Relaxed structures from a DFT study of Mg on Al's site at the As core of the 30° Shockley partial in AlAs (F-43m)

They can include metastable forms and reference structures, such as a clean host or a free molecule. Learned potentials proposed many of the starting structures, and made any amorphous part.

The defect in the dipole's cell (Al287As288Mg, charge -1), relaxed in r2SCAN:
576
Lattice="21.4726 -19.6914 0.9582 20.3661 19.6914 -0.876 0 0 16.0645" pbc="T T T"
As 12.51 9.418 -0.376
Al 14.846 10.227 -0.253
Al 28.769 10.236 -0.313
As 17.218 6.141 -0.204
As 24.186 6.132 -0.176
Al 26.498 6.946 -0.232
Al 19.539 6.95 -0.173
As 19.514 9.408 -0.187
As 26.465 9.402 -0.235
Al 21.833 10.222 -0.182
As 14.876 12.693 -0.228
Al 17.209 13.508 -0.153
Al 24.147 13.497 -0.177
Al 24.257 3.675 -0.119
As 21.834 12.68 -0.146
As 17.275 15.969 -0.064
As 24.166 15.953 -0.101
Al 15.234 0.416 0.042
Al 22.068 0.399 0.029
Al 19.608 16.805 -0.041
As 12.999 -0.484 0.131
Al 26.908 -2.86 0.223
Al 13.022 -2.934 0.279
As 31.692 -3.593 0.368
Al 10.743 -6.304 0.468
Al 31.671 -6.078 0.471
As 10.779 -3.895 0.476
As 8.401 -7.015 0.594
Al 6.098 -2.906 0.708
Al 34.047 -2.818 0.826
As 6.133 -0.443 0.833
Al 3.902 0.446 0.948
As 41.279 -0.423 1.063
Al 38.979 0.41 1.129
As 34.211 -0.374 1.226
As 4.197 2.89 1.18
Al 6.556 3.68 1.262
As 6.658 6.151 1.363
Al 34.544 3.749 1.476
As 34.585 6.198 1.512
As 11.468 2.801 1.617
As 32.237 3.021 1.634
Al 9.01 6.962 1.568
Al 11.344 10.272 1.609
As 13.702 6.136 1.714
Al 29.954 7.008 1.657
As 29.938 9.453 1.676
As 9.582 -0.597 1.765
Al 13.743 3.666 1.768
Al 27.724 3.682 1.827
As 20.707 6.133 1.843
As 27.663 6.143 1.769
Al 16.027 6.95 1.79
Al 23.023 6.947 1.832
As 16.023 9.414 1.766
As 22.993 9.404 1.822
Al 18.348 10.227 1.819
Al 25.307 10.218 1.782
As 25.299 12.674 1.814
As 30.08 -0.428 1.918
As 18.46 2.862 1.894
As 25.421 2.859 1.894
Al 20.775 3.675 1.905
As 18.366 12.689 1.856
Al 20.687 13.509 1.873
Al 23.06 16.805 1.936
As 23.255 -0.422 2.039
Al 11.786 0.426 2.038
Al 25.561 0.402 2.004
As 20.741 15.969 1.959
As 16.304 -0.414 2.106
Al 18.605 0.409 2.056
As 18.755 -16.818 2.207
Al 21.07 -15.987 2.166
As 21.143 -13.527 2.244
As 21.08 -3.692 2.182
Al 16.436 -2.869 2.212
Al 23.397 -2.876 2.183
Al 16.528 -12.691 2.307
Al 23.47 -12.71 2.251
As 16.533 -10.236 2.333
As 23.493 -10.247 2.28
Al 18.846 -9.422 2.285
Al 25.823 -9.432 2.323
As 18.824 -6.965 2.269
As 25.812 -6.97 2.295
Al 21.141 -6.149 2.25
As 14.141 -3.712 2.312
As 28.097 -3.685 2.271
Al 30.421 -2.829 2.306
Al 32.213 0.669 2.302
Al 14.182 -6.167 2.353
Al 28.14 -6.143 2.365
Al 9.563 -2.996 2.398
As 30.488 -10.25 2.453
Al 11.894 -9.45 2.465
As 11.88 -7.003 2.498
As 32.84 -6.938 2.511
Al 7.241 -6.202 2.613
Al 35.184 -6.155 2.727
As 7.254 -3.754 2.668
Al 7.447 0.427 2.727
As 35.241 -3.694 2.815
Al 37.595 -2.885 2.91
As 2.842 -0.423 2.973
Al 0.552 0.419 3.032
As 37.818 -0.43 3.114
Al 35.517 0.374 3.215
As 7.707 2.8 3.216
As 35.663 2.856 3.444
Al 33.432 6.996 3.54
As 10.18 6.161 3.578
As 12.527 9.442 3.639
Mg 10.165 3.572 3.667
Al 31.143 3.823 3.675
As 31.102 6.257 3.662
Al 12.486 6.965 3.688
Al 28.779 10.247 3.699
As 14.938 2.86 3.834
As 28.888 2.86 3.824
As 17.209 6.132 3.812
As 24.192 6.136 3.838
Al 19.532 6.946 3.844
Al 26.502 6.958 3.781
As 19.515 9.407 3.829
As 26.472 9.415 3.78
Al 14.852 10.246 3.762
Al 21.835 10.225 3.834
As 14.874 12.711 3.79
Al 24.163 13.508 3.839
As 21.95 2.857 3.92
Al 17.265 3.671 3.882
Al 24.256 3.677 3.894
As 21.846 12.686 3.869
Al 17.206 13.516 3.866
As 24.216 15.97 3.915
As 26.688 -0.42 4.046
Al 22.092 0.402 4.036
Al 28.993 0.382 3.963
As 17.261 15.975 3.962
Al 19.591 16.805 3.979
As 19.794 -0.419 4.056
Al 15.072 0.415 4.079
As 22.214 -16.811 4.169
Al 17.599 -15.995 4.23
Al 24.546 -15.986 4.174
As 17.607 -3.696 4.216
As 24.575 -3.697 4.213
Al 19.913 -2.874 4.181
Al 26.897 -2.867 4.247
As 12.741 -0.427 4.191
As 17.669 -13.53 4.3
As 24.629 -13.524 4.261
Al 19.985 -12.708 4.261
Al 26.97 -12.713 4.322
As 20.002 -10.245 4.29
As 26.998 -10.242 4.343
Al 22.325 -9.429 4.285
As 15.356 -6.978 4.344
As 22.307 -6.968 4.267
Al 17.663 -6.152 4.279
Al 24.633 -6.155 4.29
Al 12.957 -2.872 4.301
As 13.07 -10.254 4.442
Al 15.376 -9.43 4.353
Al 29.334 -9.417 4.449
As 29.344 -6.938 4.397
As 31.707 -3.584 4.381
Al 10.689 -6.142 4.489
Al 31.676 -6.074 4.486
As 10.644 -3.655 4.502
As 8.395 -6.993 4.608
Al 6.174 -2.902 4.727
Al 34.085 -2.849 4.829
As 6.43 -0.445 4.824
Al 4.096 0.414 4.946
Al 32.283 0.667 4.89
As 41.213 -0.423 5.094
Al 38.918 0.413 5.165
As 4.239 2.87 5.22
Al 6.593 3.66 5.232
As 34.422 -0.441 5.26
As 6.671 6.135 5.367
Al 34.567 3.754 5.477
As 34.594 6.203 5.53
Al 9.016 6.963 5.535
Al 11.345 10.273 5.62
As 32.279 2.999 5.654
As 13.69 6.115 5.719
Al 29.949 7.017 5.686
As 29.936 9.46 5.696
As 11.475 2.737 5.796
Al 13.754 3.639 5.843
Al 27.714 3.686 5.816
As 27.658 6.147 5.782
Al 16.018 6.94 5.803
Al 23.024 6.945 5.846
As 16.019 9.407 5.778
As 22.992 9.402 5.838
Al 18.346 10.223 5.834
Al 25.306 10.213 5.799
As 25.295 12.668 5.836
As 18.465 2.862 5.906
As 25.412 2.86 5.906
Al 20.779 3.675 5.918
As 20.709 6.132 5.857
As 18.367 12.685 5.868
Al 20.69 13.508 5.885
Al 23.065 16.809 5.938
As 30.277 -0.361 5.961
Al 18.619 0.409 6.039
Al 25.528 0.402 6.034
As 20.746 15.969 5.965
As 16.323 -0.421 6.056
As 23.232 -0.425 6.066
As 18.741 -16.816 6.225
Al 21.06 -15.986 6.186
As 21.077 -3.694 6.204
Al 16.437 -2.874 6.211
Al 23.392 -2.878 6.203
As 21.139 -13.525 6.262
Al 16.534 -12.688 6.323
Al 23.465 -12.703 6.267
As 23.494 -10.24 6.296
Al 18.847 -9.421 6.304
Al 25.826 -9.425 6.34
As 18.822 -6.964 6.29
As 25.821 -6.96 6.311
Al 21.139 -6.15 6.269
As 14.14 -3.716 6.286
As 28.122 -3.663 6.284
Al 30.452 -2.792 6.319
Al 11.702 0.384 6.317
As 16.534 -10.233 6.354
Al 11.894 -9.454 6.448
As 11.882 -7.008 6.443
Al 14.185 -6.17 6.35
Al 28.151 -6.128 6.381
As 30.488 -10.25 6.492
As 32.837 -6.937 6.53
Al 7.237 -6.218 6.642
Al 9.541 -3.007 6.639
As 7.236 -3.776 6.726
Al 35.18 -6.154 6.754
As 35.228 -3.692 6.858
Al 37.579 -2.877 6.939
As 2.867 -0.417 6.92
Al 0.571 0.42 7.003
Al 7.382 0.446 6.954
As 37.768 -0.419 7.174
As 9.555 -0.606 7.264
Al 35.467 0.434 7.304
As 7.793 2.867 7.275
As 35.662 2.893 7.473
Al 10.203 3.593 7.647
As 10.172 6.083 7.595
Al 33.426 7.004 7.554
Al 31.121 3.761 7.665
As 31.111 6.212 7.667
Al 12.504 6.936 7.7
As 12.511 9.417 7.652
Al 28.769 10.235 7.719
As 28.854 2.885 7.829
As 17.218 6.142 7.825
Al 26.498 6.945 7.8
As 19.515 9.41 7.846
As 26.465 9.402 7.797
Al 14.846 10.227 7.775
As 14.876 12.693 7.803
Al 29.027 0.435 7.913
As 14.998 2.858 7.868
As 21.947 2.855 7.939
Al 17.303 3.686 7.906
Al 24.257 3.675 7.912
As 24.186 6.132 7.856
Al 19.54 6.952 7.859
Al 21.834 10.224 7.85
As 21.836 12.683 7.887
Al 17.209 13.508 7.879
Al 24.15 13.5 7.856
As 24.175 15.958 7.933
As 26.726 -0.41 8.032
As 17.275 15.969 7.969
Al 19.608 16.805 7.991
As 19.759 -0.417 8.08
Al 15.249 0.415 8.084
Al 22.067 0.399 8.06
As 22.217 -16.811 8.181
Al 24.548 -15.985 8.185
As 17.59 -3.691 8.233
As 24.584 -3.691 8.226
Al 19.9 -2.871 8.198
As 13.015 -0.486 8.196
Al 17.605 -15.989 8.254
As 17.672 -13.526 8.318
As 24.631 -13.524 8.27
Al 19.987 -12.705 8.279
Al 26.974 -12.724 8.324
As 20.006 -10.244 8.306
Al 22.327 -9.427 8.302
As 22.313 -6.967 8.282
Al 24.637 -6.15 8.304
Al 17.651 -6.148 8.296
Al 13.026 -2.938 8.326
Al 26.908 -2.86 8.255
As 26.997 -10.251 8.358
Al 15.365 -9.425 8.369
As 15.339 -6.968 8.362
As 29.338 -6.939 8.419
As 31.692 -3.594 8.403
As 13.049 -10.232 8.458
Al 29.327 -9.414 8.47
Al 10.745 -6.309 8.5
Al 31.67 -6.079 8.506
As 10.782 -3.9 8.508
As 8.402 -7.017 8.627
Al 6.108 -2.896 8.742
Al 34.046 -2.818 8.859
As 6.156 -0.424 8.877
Al 3.916 0.446 8.986
As 41.277 -0.424 9.097
Al 38.978 0.41 9.162
As 4.239 2.889 9.232
As 34.21 -0.374 9.258
Al 6.609 3.684 9.281
As 6.656 6.147 9.396
Al 34.542 3.749 9.507
As 34.584 6.199 9.543
Al 9.007 6.93 9.573
Al 11.346 10.263 9.638
As 11.446 2.817 9.726
As 32.235 3.021 9.665
As 13.705 6.137 9.739
Al 29.955 7.007 9.689
As 29.939 9.452 9.709
As 9.6 -0.616 9.794
Al 13.769 3.675 9.825
As 27.663 6.143 9.801
Al 16.036 6.95 9.82
As 16.021 9.413 9.797
Al 25.308 10.218 9.814
As 25.3 12.674 9.847
As 18.472 2.86 9.934
As 25.422 2.859 9.924
Al 20.784 3.677 9.94
Al 27.724 3.682 9.859
As 20.709 6.134 9.875
Al 23.025 6.948 9.864
As 22.994 9.405 9.854
Al 18.348 10.227 9.852
As 18.365 12.688 9.888
Al 20.688 13.509 9.905
As 30.079 -0.428 9.95
Al 25.561 0.403 10.035
As 20.742 15.969 9.991
Al 23.061 16.805 9.967
As 16.316 -0.418 10.145
As 23.256 -0.422 10.07
Al 11.792 0.403 10.104
Al 18.615 0.408 10.092
As 18.754 -16.818 10.241
Al 21.068 -15.987 10.203
As 21.081 -3.692 10.212
Al 16.442 -2.874 10.248
Al 23.397 -2.876 10.214
As 21.143 -13.526 10.278
Al 16.527 -12.691 10.338
Al 23.469 -12.708 10.283
As 23.491 -10.246 10.313
Al 18.846 -9.422 10.316
As 18.824 -6.965 10.3
As 25.811 -6.97 10.328
Al 21.14 -6.149 10.281
As 28.096 -3.684 10.305
Al 30.42 -2.829 10.339
Al 32.212 0.669 10.334
As 16.532 -10.237 10.363
Al 25.821 -9.433 10.354
Al 14.185 -6.172 10.388
Al 28.138 -6.141 10.401
As 14.147 -3.717 10.353
Al 9.568 -3.014 10.433
As 30.495 -10.277 10.497
Al 11.895 -9.452 10.498
As 11.882 -7.005 10.532
As 32.839 -6.946 10.544
Al 7.242 -6.204 10.646
As 7.256 -3.755 10.702
Al 35.182 -6.16 10.759
As 35.239 -3.698 10.847
Al 7.502 0.419 10.768
Al 37.592 -2.887 10.942
As 2.844 -0.422 11.003
As 37.815 -0.432 11.146
Al 0.552 0.42 11.063
Al 35.514 0.373 11.247
As 7.819 2.829 11.288
As 35.66 2.856 11.476
As 10.178 6.077 11.621
Al 33.432 6.995 11.573
Al 10.194 3.59 11.651
Al 31.143 3.823 11.707
As 31.102 6.256 11.694
Al 12.51 6.935 11.726
As 12.511 9.415 11.672
Al 28.78 10.246 11.731
As 17.212 6.132 11.845
Al 26.503 6.958 11.813
As 26.472 9.415 11.812
Al 14.845 10.23 11.795
As 14.867 12.698 11.822
As 14.95 2.855 11.873
As 28.887 2.86 11.856
Al 17.279 3.673 11.919
Al 24.261 3.678 11.927
As 24.193 6.136 11.87
Al 19.537 6.947 11.877
As 19.515 9.407 11.861
Al 21.836 10.226 11.867
As 21.847 12.687 11.901
Al 17.2 13.509 11.898
Al 24.164 13.51 11.871
As 24.219 15.974 11.946
Al 28.992 0.382 11.995
As 21.958 2.857 11.954
As 17.257 15.969 11.993
Al 19.588 16.802 12.01
As 19.802 -0.422 12.091
As 26.687 -0.418 12.078
Al 15.085 0.407 12.116
Al 22.098 0.402 12.069
As 22.222 -16.81 12.2
Al 24.556 -15.983 12.206
As 17.613 -3.7 12.25
As 24.575 -3.696 12.245
Al 19.918 -2.876 12.214
As 12.749 -0.43 12.24
Al 17.594 -15.995 12.261
As 17.667 -13.53 12.331
As 24.629 -13.522 12.294
Al 19.983 -12.706 12.292
As 20 -10.244 12.322
Al 22.322 -9.426 12.317
As 22.306 -6.967 12.298
Al 17.665 -6.155 12.312
Al 24.631 -6.154 12.321
Al 12.96 -2.883 12.34
Al 26.895 -2.864 12.279
Al 26.967 -12.711 12.356
As 26.996 -10.243 12.375
Al 15.378 -9.434 12.385
As 15.359 -6.984 12.377
As 29.344 -6.946 12.429
As 31.706 -3.588 12.413
As 13.07 -10.255 12.475
Al 29.334 -9.427 12.482
Al 10.691 -6.146 12.524
Al 31.675 -6.079 12.519
As 10.647 -3.658 12.539
As 8.396 -6.994 12.64
Al 6.177 -2.895 12.755
As 6.436 -0.43 12.848
Al 34.084 -2.851 12.862
Al 32.283 0.667 12.923
Al 4.095 0.415 12.974
As 41.209 -0.425 13.122
Al 38.914 0.412 13.195
As 4.264 2.872 13.24
As 34.421 -0.443 13.293
Al 6.62 3.674 13.302
As 6.664 6.141 13.405
Al 34.566 3.754 13.509
As 34.593 6.202 13.563
Al 9.01 6.931 13.602
As 11.392 2.792 13.736
As 32.279 2.999 13.687
Al 29.949 7.017 13.719
As 29.936 9.46 13.729
Al 11.345 10.265 13.657
Al 27.715 3.687 13.849
As 13.692 6.118 13.764
As 27.658 6.147 13.815
Al 16.026 6.94 13.839
As 16.017 9.405 13.812
Al 25.307 10.214 13.831
As 18.475 2.86 13.936
As 25.414 2.86 13.94
Al 13.739 3.65 13.851
Al 20.787 3.675 13.95
As 20.71 6.132 13.89
Al 23.026 6.946 13.878
As 22.992 9.403 13.87
Al 18.345 10.222 13.866
As 18.365 12.683 13.9
As 25.295 12.668 13.868
Al 20.688 13.507 13.916
As 30.276 -0.361 13.992
As 20.744 15.968 13.996
Al 23.063 16.808 13.967
As 16.329 -0.425 14.092
As 23.234 -0.425 14.101
Al 18.624 0.406 14.072
Al 25.529 0.403 14.068
Al 21.054 -15.984 14.211
As 21.078 -3.694 14.238
Al 16.441 -2.879 14.244
Al 23.394 -2.878 14.236
As 18.737 -16.817 14.253
As 21.138 -13.523 14.292
Al 23.463 -12.698 14.299
As 23.491 -10.237 14.326
Al 18.847 -9.421 14.337
As 18.823 -6.965 14.324
As 25.82 -6.959 14.342
Al 21.139 -6.151 14.303
As 14.147 -3.726 14.318
As 28.122 -3.662 14.314
Al 30.451 -2.792 14.35
Al 11.66 0.398 14.325
Al 16.533 -12.689 14.356
As 16.534 -10.235 14.387
Al 25.822 -9.423 14.372
Al 14.188 -6.178 14.382
Al 28.15 -6.127 14.41
As 30.495 -10.277 14.513
Al 11.894 -9.455 14.481
As 11.883 -7.01 14.478
As 32.836 -6.944 14.561
Al 7.237 -6.217 14.673
Al 9.539 -3.003 14.673
Al 35.178 -6.159 14.786
As 7.234 -3.773 14.754
As 35.227 -3.696 14.89
As 2.861 -0.417 14.944
Al 37.578 -2.879 14.97
Al 0.566 0.42 15.028
Al 7.366 0.449 14.993
As 37.767 -0.42 15.206
As 9.538 -0.6 15.298
Al 35.467 0.434 15.336
As 7.778 2.865 15.333
As 35.662 2.893 15.505
As 10.168 6.085 15.648
Al 33.426 7.004 15.587
Al 10.188 3.595 15.691
Al 31.121 3.761 15.698
As 31.111 6.212 15.7
Al 12.501 6.937 15.75
Al 29.028 0.435 15.945
As 14.986 2.859 15.875
As 28.854 2.885 15.863
Al 17.295 3.684 15.923
As 21.948 2.855 15.973
As 19.76 -0.417 16.114
As 26.727 -0.41 16.065
As 22.211 -16.811 16.2
Al 24.538 -15.981 16.199
Al 19.901 -2.872 16.231
Al 17.605 -15.989 16.285
As 24.628 -13.52 16.297
Al 19.986 -12.705 16.311
As 20.006 -10.244 16.34
Al 22.327 -9.426 16.336
As 22.313 -6.966 16.315
Al 24.637 -6.15 16.337
Al 17.652 -6.149 16.33
As 17.591 -3.691 16.267
As 24.585 -3.691 16.259
As 17.671 -13.526 16.351
Al 26.971 -12.717 16.371
As 26.996 -10.246 16.386
Al 15.365 -9.426 16.402
As 15.34 -6.97 16.396
As 29.339 -6.938 16.441
As 13.049 -10.232 16.491
Al 29.328 -9.414 16.491
